Computed values

[PBEsol on rescaled r2SCAN geometries] intermetallic Os2Al3 in I4/mmm, tetragonal, free-standing 0.99 nm diameter [110] nanowire, 25-atom Al15Os10 repeat unit (remark: this method missed its lab check on elements' work functions; partly reconstructed from the ideal cut): work function Φ = 4.41 eV
[rev-vdW-DF2//r2SCAN+rVV10] H/Au(100) with 23.8 H atoms nm⁻² adsorbed on the originally clean surface, in-plane supercell area: 1.34 nm2 (remark: a rebuilt layer, which a real surface needn't reach; r2SCAN+rVV10 missed its lab check on level shifts): Φ = 5.09 eV, work function change relative to the unmodified surface = -0.22 eV
[RPBE on rescaled r2SCAN geometries] diplatinum silicide (Pt2Si) in I4/mmm, tetragonal, free-standing 2.96 nm thick (101) film, 27 atomic layers, Pt termination top and bottom, bulk-truncated d_12(Pt–Si) = 0.82 Å (remark: this method missed its lab check on elements' work functions): work function Φ = 4.84 eV
[r2SCAN] zirconium nitride (ZrN) in Fm-3m, cubic, free-standing 3.04 nm thick (111) film, 23-layer slab, Zr-terminated on both sides (remark: this method missed its lab check on elements' work functions; magnetic here, unlike the bulk, perhaps spuriously): work function Φ = 4.28 eV
[RPBE//r2SCAN+rVV10] S/Mo(211) with 16.5 S atoms nm⁻² adsorbed on the originally clean surface, in-plane supercell area: 0.97 nm2 (remark: a rebuilt layer, which a real surface needn't reach; r2SCAN+rVV10 missed its lab check on level shifts; r2SCAN+rVV10's magnetism here may be an artefact): Φ = 5.03 eV, work function change relative to the unmodified surface = 1.10 eV
[PBEsol on rescaled r2SCAN geometries] TaN in Fm-3m, free-standing 1.14 nm thick (111) film, 9 atomic layers, both faces Ta-terminated (remark: this method missed its lab check on elements' work functions): work function Φ = 5.01 eV
[rev-vdW-DF2] CO adlayer on Al-terminated Ni2Al3(10-11), periodic surface cell of 1.21 square nanometres (remark: a forced packing, past saturation): eΦ at an adsorbate coverage of 13.2 per nm² = 5.29 eV, average Bader charge per adsorbate at a coverage of 13.2 nm⁻² = -0.72 e
[rev-vdW-DF2//r2SCAN+rVV10] S-covered (15.3 per nm²) rearranged C54-TiSi2(001), starting from the bare surface, in-plane supercell area: 1.57 nm2 (remark: a rebuilt layer, which a real surface needn't reach): Φ = 5.10 eV, work function change relative to the unmodified surface = 0.51 eV
[rev-vdW-DF2//r2SCAN+rVV10] F/Rh(111) with 5.4 F atoms nm⁻² adsorbed on the originally clean surface, in-plane supercell area: 0.75 nm2 (remark: r2SCAN+rVV10 missed its lab check on level shifts; r2SCAN+rVV10's magnetism here may be an artefact): Φ = 6.38 eV, work function change relative to the unmodified surface = 0.93 eV
[PBEsol on rescaled r2SCAN geometries] nickel monosilicide (NiSi) in Pnma, orthorhombic, free-standing 1.28 nm thick (100) film, 20 atomic planes, both surfaces ending in Si 0.87 Å above the adjacent Ni plane as cut, ordered Cl overlayer adsorbed on the upper surface at a coverage of 5.4 atoms nm⁻² (remark: this method missed its lab check on elements' work functions): electron work function W, mean of the top and bottom sides = 4.70 eV
[rev-vdW-DF2//r2SCAN+rVV10] F-covered HfN(100) at a coverage of 9.8 F atoms/nm², starting from the clean surface, in-plane supercell area: 0.81 nm2 (remark: a rebuilt layer, which a real surface needn't reach; r2SCAN+rVV10's magnetism here may be an artefact): Φ = 5.34 eV, work function change relative to the unmodified surface = 2.50 eV
[PBEsol on rescaled r2SCAN geometries] ditantalum nitride (Ta2N) in P-3m1, trigonal, free-standing 1.87 nm thick (01-11) film, 24 atomic layers, Ta termination top and bottom, bulk-truncated d_12(Ta–N) = 0.18 Å (remark: this method missed its lab check on elements' work functions): work function Φ = 3.92 eV